{"formula": "amorphous InGaZnO_x (In/Ga/Zn molar ratio 2/3/1)", "case": "O atom (bonded to 1 In and 2 Ga; to 3 Ga without the defect; 2.80 Å from the defect) at an O vacancy (charge +2; the missing O was bonded to 1 In and 2 Ga; nearest metals Ga at 2.0 Å, In at 2.0 Å, Ga at 3.0 Å, Ga at 3.1 Å and Ga at 3.5 Å)", "xc": "LAK on r2SCAN geometries", "remark": "such values missed their lab check; a learned potential made the glass", "C_Q(¹⁷O) [MHz]": 5.33}
{"formula": "indium zinc oxide (amorphous, 1 In per 2 Zn)", "case": "O atom (bonded to 2 In and 2 Zn; 2.61 Å from the defect) at interstitial H (charge -1; as H on metal; nearest metals Zn at 1.6 Å, Zn at 1.8 Å, Zn at 2.5 Å, In at 2.9 Å and Zn at 3.3 Å)", "xc": "HSE06 on r2SCAN geometries", "remark": "such values missed their lab check; a learned potential made the glass; usually not the lowest form at this charge; the sign means little, as η is near 1", "C_Q(¹⁷O) [MHz]": 2.73}
{"formula": "amorphous InGaZnO_x (In/Ga/Zn molar ratio 1/4/1)", "case": "O atom (bonded to 2 Ga; 2.85 Å from the defect) at an O vacancy holding one H (charge -1; as H on metal; the missing O was bonded to 3 Ga; nearest metals Ga at 1.7 Å, Ga at 1.7 Å, Ga at 1.7 Å, Ga at 3.5 Å and Ga at 3.7 Å)", "xc": "HSE06 on r2SCAN geometries", "remark": "such values missed their lab check; a learned potential made the glass; metals trap two of the electrons, and in HSE06 such forms are almost never as stable as charge +1", "C_Q(¹⁷O) [MHz]": -6.18}
{"formula": "amorphous InGaZnO_x (In/Ga/Zn molar ratio 3/2/1)", "case": "O atom (bonded to 3 Ga; 3.82 Å from the defect) at interstitial H (charge -1; as H on metal; nearest metals Zn at 1.7 Å, In at 1.8 Å, In at 2.6 Å, In at 3.3 Å and Ga at 3.7 Å)", "xc": "HSE06 on r2SCAN geometries", "remark": "such values missed their lab check; a learned potential made the glass; usually not the lowest form at this charge", "C_Q(¹⁷O) [MHz]": 5.94}
{"formula": "gallium zinc oxide (amorphous, 2 Ga per 1 Zn)", "case": "O atom (bonded to 2 Ga and 1 Zn; to 3 Ga and 1 Zn without the defect; 2.32 Å from the defect) at an O vacancy holding one H (charge -1; as H on metal; the missing O was bonded to 3 Ga; nearest metals Ga at 1.2 Å, Ga at 1.8 Å, Ga at 2.8 Å, Ga at 2.9 Å and Zn at 3.5 Å)", "xc": "LAK on r2SCAN geometries", "remark": "such values missed their lab check; a learned potential made the glass; metals trap two of the electrons", "C_Q(¹⁷O) [MHz]": 4.68}
{"formula": "amorphous Ga-Zn oxide (Ga:Zn = 1:5)", "case": "O atom (bonded to 4 Zn; 3.17 Å from the defect) at an O vacancy (charge 0; the missing O was bonded to 4 Zn; nearest metals Zn at 1.6 Å, Zn at 1.7 Å, Zn at 1.7 Å, Zn at 2.0 Å and Zn at 3.1 Å)", "xc": "HSE06 on r2SCAN geometries", "remark": "such values missed their lab check; a learned potential made the glass", "C_Q(¹⁷O) [MHz]": -2.36}
{"formula": "amorphous In-Ga oxide (In:Ga = 2:1)", "case": "O atom (bonded to 3 In and 1 Ga; 2.79 Å from the defect) at an O vacancy (charge +2; the missing O was bonded to 4 In; nearest metals In at 2.3 Å, In at 2.3 Å, In at 2.5 Å, In at 2.7 Å and Ga at 3.8 Å)", "xc": "LAK on r2SCAN geometries", "remark": "such values missed their lab check; a learned potential made the glass", "C_Q(¹⁷O) [MHz]": -3.22}
{"formula": "amorphous InGaZnO_x (In/Ga/Zn molar ratio 3/1/1)", "case": "O atom (bonded to 3 In; 2.87 Å from the defect) at interstitial H (charge +1; as a hydroxyl; nearest metals In at 2.4 Å, Zn at 2.5 Å, Zn at 2.6 Å, In at 2.6 Å and In at 2.6 Å)", "xc": "DFT (r2SCAN)", "remark": "such values missed their lab check; a learned potential made the glass", "C_Q(¹⁷O) [MHz]": 4.92, "EFG tensor asymmetry": 0.75}
{"formula": "indium gallium oxide (amorphous, 1 In per 2 Ga)", "case": "O atom (bonded to 2 In and 1 Ga; 3.41 Å from the defect) at an O vacancy holding one H (charge +1; as H on metal; the missing O was bonded to 2 Ga; nearest metals Ga at 1.8 Å, Ga at 2.0 Å, Ga at 2.7 Å, In at 3.3 Å and In at 3.6 Å)", "xc": "DFT (r2SCAN)", "remark": "such values missed their lab check; a learned potential made the glass", "C_Q(¹⁷O) [MHz]": 5.46, "EFG tensor asymmetry": 0.39}
{"formula": "gallium zinc oxide (amorphous, 1 Ga per 1 Zn)", "case": "O atom (bonded to 2 Ga and 2 Zn; 2.79 Å from the defect) at interstitial H (charge -1; as H on metal; nearest metals Zn at 1.6 Å, Zn at 1.7 Å, Ga at 2.8 Å, Ga at 3.3 Å and Zn at 3.4 Å)", "xc": "DFT (r2SCAN)", "remark": "such values missed their lab check; a learned potential made the glass; usually not the lowest form at this charge; includes a lasting rearrangement of the glass", "C_Q(¹⁷O) [MHz]": 1.90, "EFG tensor asymmetry": 0.89}
{"formula": "amorphous InGaZnO_x (In/Ga/Zn molar ratio 1/3/6)", "case": "O atom (bonded to 1 Ga and 2 Zn at 1.80 to 1.92 Å), defect-free, melt-quenched sample 6", "xc": "LAK on r2SCAN geometries", "remark": "such values missed their lab check; a learned potential made the glass", "C_Q(¹⁷O) [MHz]": 4.81}
{"formula": "amorphous Ga-Zn oxide (Ga:Zn = 5:1)", "case": "O atom (bonded to 3 Ga; 3.50 Å from the defect) at interstitial H (charge +1; as a hydroxyl; nearest metals Ga at 2.5 Å, Ga at 2.6 Å, Ga at 3.1 Å, Ga at 3.4 Å and Ga at 3.5 Å)", "xc": "DFT (r2SCAN)", "remark": "such values missed their lab check; a learned potential made the glass", "C_Q(¹⁷O) [MHz]": 4.96, "EFG tensor asymmetry": 0.25}